Crystal; Space group; System; Functional; Remark; Result; measured
MgTaCo2; P4/mmm; -; RPA@PBEsol; doubtful: it includes the strain energy of another functional's geometry; formation energy -0.07 eV atom⁻¹; -
Mg2AgAlS4; I-42m; -; r2SCAN+D3(BJ); -; electron effective mass m* 0.26 m0; -
W3SnSe4Te4; Pmm2, #25; in the unit cell of W3VSe4Te4; HSEsol; -; calculated electronic band gap 0.00 eV; -
SrZnGa2O5; C2, #5; -; MVS; -; electron effective mass m* 0.29 m0; -
MnIr2; Cmmm, #65; -; HSE06; without LO-TO splitting; highest Γ-point phonon frequency 254 cm^-1; -
CuAsTe; P-3m1, #164; -; HSE06; -; formation energy -0.04 eV atom⁻¹; -
Na2AcBiSe4; P2/m, #10; -; SOGGA11; -; formation energy -1.16 eV atom⁻¹; -
KMg2Cd2P3; R-3m, #166; in the unit cell of KMg2Cd2As3; PET-OMat-S (machine-learned potential); -; softest optical mode frequency at q = 0 (negative if unstable) 45.03 cm^-1; -
Ga2AsSb; P3m1, #156; [11-20] axis strained uniaxially by +2.4%; r2SCAN; -; average Poisson strain -0.552 %; -
Sr2PdPtSb2; Pc; -; rev-vdW-DF2; doubtful: it includes the strain energy of another functional's geometry; formation energy -0.83 eV atom⁻¹; -
LiMgZrAu; F-43m, #216; -; revTPSS; doubtful: the gap is so narrow that the bands may be inverted; m_h* (harmonic average over directions) 0.244 m0; -
GaAl5P5Sb; P3m1, #156; -; PET-OMat-S (machine-learned potential); without LO-TO splitting; highest Γ-point phonon frequency 451 cm^-1; -
wurtzite magnesium selenide; P63mc, #186; +1.5% strain along the [11-20] axis, no transverse cell relaxation; HSE06; -; calculated direct gap E_g,dir 3.568 eV; unstrained MgSe (zinc blende, F-43m): band gap 4.05 eV (300 K)
TiSi5C6; P3m1; -; r2SCAN; -; softest optical mode frequency at q = 0 (negative if unstable) 85.84 cm^-1; -
zinc-blende indium monobismuthide; -; -; vdW-DF-cx; -; calculated electronic band gap 0.00 eV; -
Cd3HgSSe3; Pm, #6; -; r2SCAN-L; -; electron effective mass m* 0.06 m0; -
ZrRu2TaN4; P2/m, #10; -; r2SCAN+rVV10; -; density of states N(E) averaged over approximately E_F ± 0.2 eV 0.362 states/eV per atom; -
Fr2BaCl4; I4/mmm, #139; -; HSE06; -; calculated direct gap E_g,dir 5.591 eV; -
CuNi2Co3; P4/mmm, #123; in the unit cell of PtNi2Co3; vdW-DF-cx; -; "density of states N(E) averaged over approximately E_F ± 0.2 eV 1.327 states/eV per atom; spin polarization near E_F -76.79 %; maximum local spin moment 1.742 Bohr magnetons"; -
GaInS2; R3m, #160; -; LDA; -; formation energy -0.56 eV atom⁻¹; -
oxygen; Cmme, #67; -; r2SCAN+D3(BJ)-ATM; -; calculated electronic band gap 1.07 eV; -
Mg2Co3Ga; R-3m, #166; -; PBEsol+DMFT; -; "highest long-lived on-site d-electron moment in the paramagnetic (PM) phase 0.714 Bohr magnetons; maximum equal-time d-shell moment 1.506 Bohr magnetons; quasiparticle mass renormalization 2.420"; -
Co7Cu; Fm-3m, #225; -; PET-OMat-S (machine-learned potential); without LO-TO splitting; highest Γ-point phonon frequency 276 cm^-1; -
ZnHgSe2; P3m1, #156; -; SOGGA11; -; "m_h* (harmonic average over directions) 0.249 m0; Hill-averaged shear modulus G_H 17.43 GPa; Young's modulus (Voigt–Reuss–Hill average) 45.57 GPa; C11 64.14 GPa; C12 33.03 GPa"; -